1. H_i at the Si3N4/Al0.25Ga0.75N interface for both polarities of Al0.25Ga0.75N, 1.7 Å into the amorphous Si3N4 from interface 1, the metal face, (0001), of Al0.25Ga0.75N against Si3N4, bonded to 1 N at charge +1, bonded to 1 Ga at charge -1: HISS (remark: one site in one model; a metastable level in HSE06; the defect moves or rebonds away from this site; the H stays a proton, with its electrons on the stack's own atoms; the same calculation in HSE06 missed its lab check) transition level above valence band of Al0.25Ga0.75N (+1/0) 3.93 eV
2. amorphous InGaZnO_x (In/Ga/Zn molar ratio 1/1/4), O atom (neighbours Zn at 1.90 Å (which has 3 O), Ga at 1.93 Å (5 O), In at 2.16 Å (4 O); 2.15 Å from the defect) at an O vacancy (charge +2; the missing O was bonded to 1 In and 3 Zn; nearest metals In at 1.6 Å, Zn at 2.5 Å, Zn at 2.5 Å, Zn at 2.7 Å and Ga at 3.0 Å): DFT-r2SCAN (remark: not checked against measurements; a learned potential made the glass; without the cell's charged background, about 0.2 eV higher per unit of positive charge; with the core hole its sign may differ) initial-state O 1s binding-energy shift (relative to its element's mean in the defect-free film) 0.51 eV, initial-state O 1s binding-energy shift (relative to the same atom without the defect) 0.86 eV
3. atomic C adsorbed on Mo/N-terminated β-Mo2N(001): optB88-vdW//rev-vdW-DF2 (remark: the same calculation in rev-vdW-DF2 missed its lab check) formation energy (against CH4(g) and H2(g)) 0.62 eV
4. the gas-phase dissociative electron attachment e⁻ + SnH3Cl → SnH3 + Cl⁻: r2SCAN-D4//ωB97X-D3(BJ) (remark: not checked against measurements) thermochemical threshold energy at 0 K 0.34 eV
5. amorphous In-Ga-Zn oxide (In:Ga:Zn = 2:2:1), 13 non-hydroxyl O atoms (those within 4 Å of the defect) at interstitial H (charge +1; as a hydroxyl; nearest metals In at 2.6 Å, In at 2.8 Å, In at 2.9 Å, In at 3.0 Å and Ga at 3.1 Å): DFT-r2SCAN (remark: not checked against measurements; a learned potential made the glass; without the cell's charged background, about 0.2 eV higher per unit of positive charge) mean initial-state O 1s binding-energy shift (relative to the same atoms without the defect) 0.14 eV
6. α-cristobalite SiO2(101) with single silanols (one OH per surface Si) at 4.9 per nm², reaction O-InMe2* + H2O → O-InMe(OH)* + CH4 (co-reactant's ligand exchange; following O-H* + InMe3 → O-InMe2* + CH4; the grafted In is bonded to one O and one OH of the surface), slab model with a 1.63 nm² lateral cell: ωB97M-V//r2SCAN+rVV10 with a CCSD(T) cluster correction (remark: r2SCAN+rVV10 missed its lab check on barriers) activation barrier (from the adsorbed state) 1.37 eV, transition-state energy (relative to the separated reactants) 0.64 eV, reverse barrier (from the adsorbed products) 1.72 eV
7. amorphous AlN network, one H2O molecule, site of lowest insertion energy in one supercell, nearest atom of the unperturbed glass 1.83 Å from its center, tightest contact H–N 1.36 Å, thermal motion neglected: r2SCAN+rVV10 (remark: a learned potential made the glass; bonds of the glass change; for the intact gas, which may also react with the glass) harmonic wavenumber of the guest with the glass held still (highest mode) 2940 cm-1, harmonic wavenumber of the guest with the glass held still (2nd highest mode) 2020 cm-1, harmonic wavenumber of the guest with the glass held still (3rd highest mode) 1620 cm-1, harmonic wavenumber of the guest with the glass held still (4th highest mode) 1360 cm-1, harmonic wavenumber of the guest with the glass held still (5th highest mode) 1130 cm-1, harmonic wavenumber of the guest with the glass held still (6th highest mode) 870 cm-1
8. wurtzite GaN with Mg on 25% of the cation sites and Zr on 25% of the cation sites, stress-free, one quasi-random Ga24Mg12Zr12N48 cell, single domain: DFT (LDA) (remark: not checked against measurements) elastic constant C11 252 GPa, elastic constant C12 134 GPa, elastic constant C13 121 GPa, elastic constant C33 162 GPa, elastic constant C44 73 GPa
9. fcc-Cu(111)/bcc-W(110) (7 ML)/fcc-Cu(111) junction, films in order from the bottom, supercell of 9/7/9 surface cells, strained ≤ 1.7% to match, close-packed rows of each film at 7° then 7° to those of the film below, lower and upper leads as twin variants: PBEsol + Landauer transport (remark: the same calculation in r2SCAN missed its lab check on sharp joins of pure metals; an idealized interface) specific resistance 3.39 fΩ m², mean electron reflection probability 79.1 %, Landauer conductance per area 0.2332 ×10¹⁵ S/m²
10. a-In-Zn-O (cation ratio In:Zn = 2:1), In atom (with a share of the trapped electrons; neighbours O at 2.10, 2.17, 2.20, 2.22 and 2.28 Å; nearest metal In at 2.94 Å; 3.91 Å from the defect) at interstitial H (charge -1; as a hydroxyl; nearest metals In at 2.6 Å, Zn at 2.7 Å, In at 2.7 Å, In at 2.7 Å and Zn at 2.8 Å): DFT-r2SCAN (remark: not checked against measurements; a learned potential made the glass; it may ionize in a larger cell; metals trap two of the electrons, and in HSE06 such forms are almost never as stable as charge +1; without the cell's charged background, about 0.2 eV higher per unit of positive charge; with the core hole its sign may differ) initial-state In 1s binding-energy shift (relative to its element's mean in the defect-free film) -0.07 eV, initial-state In 1s binding-energy shift (relative to the same atom without the defect) 0.36 eV
11. wurtzite GaN [P6_3mc], As_N defect: DD-RSH-CAM distance from the As atom to its nearest neighbour, N (charge +3) 1.94 Å, displacement of the As atom from the lattice site (charge +3) 0.55 Å, distance from the As atom to its nearest neighbour, Ga (charge +1) 2.27 Å, displacement of the As atom from the lattice site (charge +1) 0.10 Å, distance from the As atom to its nearest neighbour, Ga (charge 0) 2.24 Å, displacement of the As atom from the lattice site (charge 0) 0.06 Å
12. tetragonal (P42/nmc) HfO2 with Al on 6.25% of the cation sites and compensating vacancies on 1.56% of the O sites, clamped to the polar phase's (111) plane at -2% biaxial strain, in its own lowest orientation, one quasi-random Hf30Al2O63 cell: DFT (LDA) (remark: not checked against measurements; the tetragonal cell is distorted, and is tetragonal only on average) shortest edge of the pseudocubic cell 4.989 Å, middle edge of the pseudocubic cell 5.001 Å, longest edge of the pseudocubic cell 5.107 Å
13. amorphous form of Ga2O3, O atom (bonded to 3 Ga; 2.75 Å from the defect) at an O vacancy (charge +2; the missing O was bonded to 3 Ga; nearest metals Ga at 2.2 Å, Ga at 2.3 Å, Ga at 2.7 Å, Ga at 3.3 Å and Ga at 3.8 Å): DFT-r2SCAN (remark: such values missed their lab check; a learned potential made the glass) quadrupole coupling C_Q of ¹⁷O 6.92 MHz, field-gradient asymmetry η 0.41
14. the C54 TiSi2(001) / about 5 Å of melt-quenched TiN / C54 TiSi2(001) junction, the lowest in energy of 3 small samples, listed from the bottom up, close-packed rows parallel, with a the shortest axis and c the longest: DFT-r2SCAN (remark: this method missed its lab check; a learned potential made the glass; the film has reacted with the leads; the parted faces rebuild; it has moments that may be an artifact) relaxed work of separation (at the weakest rigid cut) 3.09 J/m²
15. amorphous InGaZnO4 with 6.9 OH groups/nm², surface O atom (bonded to Ga and 2 Zn; accepting an H bond from O; 2.9 Å below the adsorbate-free surface's top heavy atom) beside intact adsorbed SiMe2(NMe2)2, adsorbed at a surface density of 0.86 × 10¹⁴ per cm²: r2SCAN ΔSCF on r2SCAN+rVV10 geometries (remark: its lab check passed, but had no case like this; one small patch, and a learned potential made the glass; the surface is metastable, as it has a lower form; a bond of the surface opens) core-level O 1s binding energy (from the vacuum level of the adsorbate-free surface, calibrated to one measured line) 535.08 eV, core-level O 1s binding-energy shift (relative to the substrate's own line) 0.53 eV, initial-state part of the O 1s shift (relative to the substrate's own line) 0.19 eV, final-state (screening) part of the O 1s shift (relative to the substrate's own line) 0.34 eV
16. substitutional Ir on the Ru site in amorphous Ru72B28, averaged over the different sites: RPBE on r2SCAN geometries (remark: not checked against measurements; a learned potential made the glass; sites were chosen for an easy hop of the host's atom) binding energy to a neighbouring Ru vacancy (positive if they attract) 0.06 eV, barrier to hop into a neighbouring Ru vacancy 0.69 eV